Calculated properties

compound; symmetry; system; expt.; theory; result
IrSbTe; P213; -; -; HSE06; calculated energy band gap 1.3 eV
Yb3InP; P4/mmm; -; -; r2SCAN; "theoretical density 7.94 g/cm3; E_hull (compound itself excluded from the hull) 84 meV atom⁻¹; cohesive energy 3.28 eV per atom; density of states at the Fermi energy 1.00 per eV per atom"
AsF₆K; F4̄3m; -; -; r²SCAN+rVV10; "theoretical density 2.95 g/cm3; E_hull (compound itself excluded from the hull) 46 meV atom⁻¹; cohesive energy 3.81 eV per atom"
Sb₂Zn; P2₁2₁2₁; -; -; r²SCAN+rVV10; total magnetic moment per atom 0.0 μ_B/atom
ClErO; R3̄m; temperature: 300; -; Boltzmann equation in r²SCAN+rVV10; "BTE-calculated mean phonon thermal conductivity κph at 300 K using the r²SCAN functional 13.51 W m-1 K-1; 300 K lattice thermal conductivity (LTC) in the lowest-κ direction from r2SCAN Boltzmann transport calculations 1.41 W m-1 K-1; maximum-to-minimum directional phonon thermal conductivity ratio at 300 K from vdW-corrected r²SCAN 13.9; average frequency-normalised phonon broadening at 300 K from r2SCAN including dispersion interactions 1.0 %; off-diagonal share of the lattice thermal conductivity at 300 K from r2SCAN Boltzmann transport 0.0 %"
bromellite (BeO); -; -; linear thermal expansion coefficient 8 10⁻⁶/K (ceramic, sintered substrate); PBEsol, fully quasi-harmonic; direction-averaged CLTE (PBEsol, full QHA, T = 300 K) 4.9 10⁻⁶/K
Ga₃LiNi₂; P3̄m1; -; -; r2SCAN; "theoretical density 7.54 g/cm3; E_hull (compound itself excluded from the hull) 44 meV atom⁻¹; cohesive energy 3.60 eV per atom; density of states at the Fermi energy 0.29 per eV per atom"
D022 Al₃Hf; -; -; -; r2SCAN; "phonon-limited resistivity at 300 K along the most conductive direction (r2SCAN) 9.21 micro-ohm cm; maximum-to-minimum directional resistivity ratio from the r²SCAN functional 1.09; ρph(77 K) from Ziman's formula with r2SCAN 1.05 micro-ohm cm; temperature coefficient of the phonon-limited resistivity at 300 K in r2SCAN 0.393 % per K; Drude momentum relaxation time at T = 300 K calculated with r²SCAN 20.6 fs; intraband plasma energy at the r2SCAN level 5.01 eV"